{"compound": "BaBi2O4", "space_group": "C2/m, no. 12", "method": "DD-r²SCANH with spin-orbit coupling", "DD-r²SCANH direct–fundamental gap difference E_g,dir − E_g [eV]": 0.11}
{"compound": "Sr3TiNb4O15", "space_group": "Pc, no. 7", "method": "DD-r²SCANH with spin-orbit coupling", "DD-r²SCANH direct–fundamental gap difference E_g,dir − E_g [eV]": 0.50}
{"compound": "Ga4Sb3As", "space_group": "I-42m, no. 121", "method": "DD-r²SCANH with spin-orbit coupling", "DD-r²SCANH direct–fundamental gap difference E_g,dir − E_g [eV]": 0.00}
{"compound": "Ag2ZnSiO4", "space_group": "Pc, no. 7", "method": "DD-r²SCANH with spin-orbit coupling", "DD-r²SCANH direct–fundamental gap difference E_g,dir − E_g [eV]": 0.11}
{"compound": "Mg3Hg2Se5", "space_group": "C2, no. 5", "method": "DD-r²SCANH with spin-orbit coupling", "DD-r²SCANH direct–fundamental gap difference E_g,dir − E_g [eV]": 0.00}
{"compound": "ferroelectric LiNbO3", "space_group": "R3c", "method": "DD-r²SCANH with spin-orbit coupling", "DD-r²SCANH direct–fundamental gap difference E_g,dir − E_g [eV]": 0.09}
{"compound": "Pb2OSe", "space_group": "P21/m, no. 11", "method": "DD-r²SCANH with spin-orbit coupling", "DD-r²SCANH direct–fundamental gap difference E_g,dir − E_g [eV]": 0.00}
{"compound": "LaBiAl2O6", "space_group": "Imm2, no. 44", "method": "DD-r²SCANH with spin-orbit coupling", "DD-r²SCANH direct–fundamental gap difference E_g,dir − E_g [eV]": 0.20}